Calculated properties

When the platinum bismuth telluride Pt$_2$Bi$_3$Te in P$\bar{3}$m1 is calculated with r2SCAN+rVV10, the absorption of a small sphere in water (400 to 700 nm) is 15 μm²/μm³ and the absorption of a small sphere in water (700 to 1350 nm) is 4.0 μm²/μm³.